Calculated properties

| Compound | Space group | Case | Method | Remark | Result |
|---|---|---|---|---|---|
| amorphous GaZnO_x (Ga/Zn = 5/1) | - | O atom (bonded to 2 Ga and 1 Zn; 3.71 Å from the defect) at an O vacancy (charge 0; the missing O was bonded to 3 Ga; nearest metals Ga at 1.5 Å, Ga at 1.6 Å, Ga at 2.2 Å, Ga at 3.1 Å and Zn at 3.5 Å) | HSE06 on r2SCAN geometries | such values missed their lab check; a learned potential made the glass; the sign means little, as η is near 1 | NQCC C_Q for ¹⁷O 5.39 MHz |
| clean monoclinic HfO2(-111) | - | reaction TaCl5 → TaCl4* + Cl* (dissociative adsorption), computational cell spanning 1.31 nm^2 | r2SCAN+rVV10 | charges from the smooth valence density | Bader partial charge q of the Hf reaction center in the transition state 2.64 e; Bader partial charge q of the O reaction center in the transition state -1.17 e; Bader partial charge q of the Ta reaction center in the transition state 2.62 e; Bader partial charge q of the Cl reaction center in the transition state -0.68 e |
| substrate-free ZrO2 film with a thickness of 8 cation layers, cut parallel to the (101) plane of the polar Pca21 crystal | - | [001] polar axis, 1×2 in-plane cell, 1 OH⁻ per 74 Å² cell bound to the positive side, each balanced by one H⁺ bound to the negative side | r2SCAN on r2SCAN+rVV10 geometries | not checked against measurements; includes the effect of the field from its faces' net charge; the bare film is only metastable | ΔE per surface charge pair added by H2O uptake, vs. the bare slab (negative if favorable) -3.674 eV |
| amorphous InGaO_x (In/Ga = 2/1) | - | O atom (bonded to 1 In and 2 Ga; 2.32 Å from the defect) at interstitial H (charge -1; as a hydroxyl; nearest metals In at 2.4 Å, Ga at 2.4 Å, In at 2.6 Å, In at 2.6 Å and In at 3.1 Å) | LAK on r2SCAN geometries | such values missed their lab check; a learned potential made the glass; metals trap two of the electrons, and in HSE06 such forms are almost never as stable as charge +1; includes a lasting rearrangement of the glass | NQCC C_Q for ¹⁷O 5.65 MHz |
| amorphous GaZnO_x (Ga/Zn = 1/1) | - | O atom (neighbours Ga at 1.83 Å (which has 4 O), Ga at 1.86 Å (4 O), Zn at 2.03 Å (4 O)), undefected host, quenched structure no. 6, broadening width 1 eV, energies corrected to reproduce the experimental peak in ZnO | LAK with a full core hole on r2SCAN geometries | not checked against measurements; a learned potential made the glass | peak absorption cross section at the oxygen K edge (1st peak out of 5) 0.86 Mb; σ_peak (O K-edge, 2nd of 5 peaks) 0.90 Mb; oxygen K-edge X-ray absorption cross section at peak 3 of 5 0.77 Mb; maximum cross-section of the 4th of 5 peaks in the O K-edge absorption spectrum 0.62 Mb; maximum cross-section of the 5th of 5 peaks in the O K-edge absorption spectrum 0.37 Mb |
| a Mo vacancy near the interface of amorphous SiO2 on monolayer MoS2 | - | 3.1 Å into the monolayer MoS2 from interface 2, at a site bonded to 6 S | TASK | one site in one model; one charge is only metastable; includes a wider rearrangement of the stack; the carrier is trapped on other atoms nearby; not converged with the cell's size; the same calculation in HSE06 missed its lab check | CTL (+1/0) referenced to the VBM of single-layer MoS2 -0.10 eV |
| t-Hf0.75Zr0.25O2:Al (P42/nmc) with 6.25% Al on the cation sublattice and 1.56% charge-compensating V_O on the O sublattice | - | zero pressure, one Hf23Zr7Al2O63 SQS | r2SCAN+rVV10 | the tetragonal cell is distorted, and is tetragonal only on average; the cell is held, and may deform if free | mean Born dynamical charge of Al 3.09 e; mean Born dynamical charge of Hf 5.22 e; mean Born dynamical charge of Zr 5.30 e; mean Born dynamical charge of O -2.59 e |
| reaction Sc(Me-amd)3(g) + 13/2 SiCl4(g) → ScSi(s) + 11/2 SiCl2(g) + 3 C2H2(g) + 6 HCN(g) + 15 HCl(g) | - | Me-amd: N,N'-dimethylacetamidinate | optB88-vdW//rev-vdW-DF2 | this method missed its lab check, putting depositions too far uphill | ZPE-uncorrected reaction energy (electronic energies only) 40.36 eV; Gibbs reaction energy at 200 °C, all gases at 1 bar each 21.52 eV; Gibbs reaction energy at 300 °C, all gases at 1 bar each 18.12 eV; Gibbs reaction energy at 400 °C, all gases at 1 bar each 14.73 eV |
| gaseous Ru(SiCl2CH3)Cp(CO)2 | - | - | ωB97X-D3(BJ) | - | molecular dipole moment 4.06 D |
| gas-phase silylation reaction MoO2I2 + SiHCl3 → MoO2(SiCl3)I + HI | - | - | transition-state theory with Eckart tunneling on CCSD(T)//ωB97X-D3(BJ) | not checked against measurements; its basis overbinds saddles with such heavy atoms, so the barrier is probably too low | base-10 logarithm of the limiting high-pressure rate constant k_∞ in cm³ molecule⁻¹ s⁻¹ at 100 °C -37.8; base-10 logarithm of the limiting high-pressure rate constant k_∞ in cm³ molecule⁻¹ s⁻¹ at 200 °C -32.9; base-10 logarithm of the limiting high-pressure rate constant k_∞ in cm³ molecule⁻¹ s⁻¹ at 300 °C -29.7; base-10 logarithm of the limiting high-pressure rate constant k_∞ in cm³ molecule⁻¹ s⁻¹ at 400 °C -27.4 |
| OsAl | Pm-3m, cubic | vacancy-assisted In migration, Os-site substitutional–vacancy pair, vacancy also on the Os site | RPBE on r2SCAN geometries | not checked against measurements | solute–vacancy binding enthalpy at 0 K (positive when the pair is bound) 0.25 eV |
| initially bare Ag(111), after adsorbing 10.4 O per nm² | - | removal of one surface atom as AgO(g), 0.86 nm² cell | RPBE//r2SCAN+rVV10 | not checked against measurements; a rebuilt layer, which a real surface needn't reach; an upper bound | energy cost of removal at the easiest site found, with any ligands abstracted from the surface 2.57 eV |
| bare Ru(0001) surface | - | band of the symmetric Si-Cl stretch of Cl bonded to Ru and Si (mixed with the Ru-Si stretch of Si bonded to three Cl and Ru; one mode per cell) at the reacting site after the step SiCl4 → SiCl3* + Cl*, slab model with a cell area of 1.0 nm² | rev-vdW-DF2 | the product may have lower forms | average length of the bonds undergoing the stretching vibration 2.200 angstrom |
| perovskite SrZrO3 supercell of 8 formula units with 1 Zr replaced by Sc and 1 H added interstitially | - | most favorable arrangement found, cell and ions relaxed, space group P1, referred to pseudo-cubic axes a ≤ b ≤ c | GGA-PBEsol | not checked against measurements; the cell is polar, so this may be a frozen ferroelectric's response; includes local shifts around the defects | ionic polarization P_ion (nominal charges) 2.1 μC/cm² |
| the aqueous cleavage of the B-O bond of B(OH)2-OSi(OH)3 (a cluster model of borosilicate glass) by H3PO4 with H3O⁺ | - | 3 further explicit waters, etchant at 1 mol/L, its parts already together, associative path | r2SCAN-D4/SMD//B3LYP-D4 | this method missed its lab check; the change with temperature is unreliable | common logarithm of the transition-state theory (TST) rate per bond per second with 1 molar pre-associated etchant at 80 °C 2.5; common logarithm of the transition-state theory (TST) rate per bond per second with 1 molar pre-associated etchant at 160 °C 2.3 |
| zinc-blende ZnS | - | N atom occupying a S lattice site, μ_tot(q = 0) = 1 μB, μ_tot(q = -1) = 0 μB | r²SCAN | one vibration describes it poorly; one charge would lose its carrier to a band; such values missed their lab check | effective mode energy in charge state 0, one-dimensional 0/-1 configuration coordinate 7 meV; S (q = -1, from the q = 0 geometry) 42; effective mode energy in charge state -1, one-dimensional 0/-1 configuration coordinate 37 meV; emission linewidth at 0 K for electron capture by the 0 charge state 0.38 eV |
| Ge(111) covered by 1 ML H (one per top Ge atom) | - | etch step I(g) → I (on its neighbour Ge), with the surface's Ge-Ge parted (the first reaction of I• near the Ge-Ge back bond of (*Ge)GeI3; once the site has reacted with 2 HI), in-plane supercell area: 1.25 nm2 | r2SCAN+rVV10 | not checked against measurements; without the halogen atom's spin-orbit coupling | energy of adsorption before the reaction step (negative if bound) -0.68 eV |
| amorphous InGaO_x (In/Ga = 1/5) | - | O atom (of a hydroxyl; neighbours Ga at 1.96 Å (which has 5 O), In at 2.13 Å (6 O); H at 0.989 Å; 0.99 Å from the defect) at interstitial H (charge +1; as a hydroxyl; nearest metals Ga at 2.5 Å, Ga at 2.6 Å, In at 2.7 Å, Ga at 3.2 Å and Ga at 3.4 Å), spectral broadening 1 eV, measured ZnO peak used as the energy calibration standard | r2SCAN with a full core hole | not checked against measurements; a learned potential made the glass; includes a lasting rearrangement of the glass | peak absorption cross section at the oxygen K edge (1st peak out of 2) 0.87 Mb; σ_peak (O K-edge, 2nd of 2 peaks) 1.17 Mb |
| cubic diamond (C) | - | substitutional Be atom, +1 charge state with 3 unpaired e⁻ | GGA-PBEsol | from a small supercell, whose images affect the defect strongly | on-site spring constant k_min of beryllium in the most compliant direction 18.6 eV/Å²; Be self-force constant in the principal direction of intermediate stiffness 19.2 eV/Å²; maximum principal value of the onsite force-constant tensor Φ_ii of the beryllium atom 19.2 eV/Å² |
| Ca and Hf co-doped wurtzite Al0.75Sc0.25N (8.33% and 8.33% of cation sites, respectively) | - | zero external stress, single Al28Sc12Hf4Ca4N48 SQS cell, lowest-lying free (unconstrained) switching path found, 48-f.u. cell | r²SCAN | not checked against measurements | ferroelectric switching energy barrier 51.2 meV per formula unit |
| bare (110) face of GaP | - | reaction GeH4(g) → GeH3* + H* (dissociative adsorption; GeH3 goes to the Ga atom and H to the P atom) at two bonded surface atoms (bare Ga and bare P), computational cell spanning 1.25 nm^2 | HSE06-D3(BJ)//r2SCAN+rVV10 | r2SCAN+rVV10 missed its lab check on barriers | E(TS) − E(adsorbed reactants) 1.25 eV; transition-state energy relative to the separated reactants 0.75 eV; barrier ΔE‡ to the back reaction 1.07 eV; overall kinetic barrier (largest E_later − E_earlier over all pairs of states) 1.25 eV |
| wurtzite BeO | P6_3mc, hexagonal | B atom occupying a Be lattice site, μ_tot(q = -1) = 0 μB, μ_tot(q = -2) = 1 μB | HISS | it has rearranged away from the named sites; one charge is never the lowest (negative U); such values missed their lab check | vertical optical ionization energy, electron to the conduction band, initial charge state -2 4.04 eV; vertical PL energy, valence band hole captured by the defect at q = -2 6.81 eV |
| the reactant complex of the gas-phase oxidative addition Rh(Me-amd)(CO) + HBr → RhH(Me-amd)Br(CO) | - | singlet; Me-amd: N,N'-dimethylacetamidinate | PW6B95-D3(BJ)//ωB97X-D3(BJ) | not checked against measurements | H(298 K) − ΣH(free reactants, 298 K) -69.8 kJ/mol |
| aqueous cleavage of the Si-Si bond of SiF3-SiH2CH3 (a cluster model of carbon-doped silicon) by F⁻ | - | 3 additional explicit H₂O, etchant at 1 mol L⁻¹, associative reaction path | ωB97M-V/SMD//B3LYP-D4 | this method missed its lab check; no saddle was found, so a constrained structure stands in for it | E_el(TS1, Si-F formation) − E_el(separated reactants) -27.8 kJ/mol |
| Mn substituting for Co at the coincidence interface of B20 CoSi(001) with Ti-terminated TiN(111) | - | one solute atom per 1.15 nm², matched at 6:15 surface cells, rotated by 0°, TiN strained by 1.5% and -2.4% | r²SCAN | not checked against measurements; an idealized interface, with no sites tried inside the TiN; r2SCAN probably overstates its magnetism; the host has moments that may be an artifact; the interface was relaxed in a higher electronic state; the conductor would break within itself first | solute energy on the TiN fracture surface minus that on a substitutional site in bulk CoSi 1.15 eV |
| intermediate of the gas-phase ligand exchange Ir(acac)(CO)2 + TiCl4 → IrCl(CO)2 + Ti(acac)Cl3 | - | singlet, with both the old and the new bonds; acac: acetylacetonate | ωB97X-D3(BJ) | - | entropy relative to the separated reactants at 298 K and 1 bar -178.9 J/(mol K); Σq_Hirshfeld (atoms of reactant 1) 0.30 e |
| amorphous In-Ga-Zn oxide (In:Ga:Zn = 1:4:1) | - | Ga atom (bonded to 4 O; 3.19 Å from the defect) at an O vacancy (charge 0; the missing O was bonded to 1 In and 3 Ga; nearest metals Ga at 1.5 Å, Ga at 2.0 Å, Ga at 2.4 Å, In at 2.5 Å and Ga at 3.2 Å) | r²SCAN | not checked against measurements; a learned potential made the glass; with the core hole its sign may differ | ΔE_B(Ga 1s, initial state) with respect to the pristine-film Ga average -0.05 eV; Ga 1s BE shift (initial state only, same atom, defective minus pristine) 0.06 eV |
| a free-standing (010) film of 6 cation layers cut from brookite (Pbca) TiO2 | - | indexed on a 9.2 × 5.4 × 5.1 Å cell, with 2 HF taken up on each face per 47 Å² cell | r2SCAN+rVV10 | not checked against measurements; sensitive to the arrangement of H | average bond length d of OH with 2 cation neighbors on the higher-vacuum-level side 1.99 angstrom; ⟨q_Bader⟩ for OH coordinated by 2 cations on the higher-E_vac surface -0.59 e |
| wurtzite AlN | - | P atom occupying an Al lattice site, net magnetization 1 μB (q = +1), 0 μB (q = 0), metastable geometry for q = +1 | DD-r2SCAN + one-dimensional multiphonon theory with HSE06 coupling | one charge is never the lowest (negative U); such values missed their lab check badly, and real capture can be far faster | electron capture cross section by direct multiphonon emission at 300 K for the defect in charge state +1 3.7e-15 cm² |
| pristine Al(111) | - | ordered monolayer of the thiol C12H10S (R-SH → RS* + ½ H2, R = biphenyl-4-yl), surface density 4.15 molecules per nm², 2 in each cell | r2SCAN+rVV10 on rev-vdW-DF2 geometries | this kind of calculation missed its lab check; such changes were mostly too negative; a thicker slab binds a little more weakly | ΔΦ -0.80 eV |
| BiSbTe3 | P2/m, monoclinic | F atom occupying a Te lattice site, ordered alloy, 1e site, 2Sb+4Bi neighbours, mean bond 3.23 Å, μ_i set to the pure elemental phases | r2SCAN+rVV10 with HSE06 band edges | an unsure finite-size correction; not checked against measurements | formation energy ΔE_f with the Fermi level at the center of the bandgap -1.96 eV; favored charge state for the Fermi level at the gap center 1 e |
| (101)-oriented alpha-cristobalite SiO2 with 4.9 Q3 Si-OH surface sites per nm² | - | band of the O-H stretch of OH bonded to Si (one mode per cell) at the reacting site after the step In-O-H* + HfCl4 → In-O-HfCl3* + HCl (earlier: InMe3 binds at O-H and loses Me as CH4, then H2O replaces the grafted group's Me with OH, releasing CH4 (twice)), slab model with a cell area of 1.6 nm² | r2SCAN+rVV10 | not checked against measurements; the product may have lower forms | IR intensity per cell with the field normal to the surface 19 km/mol |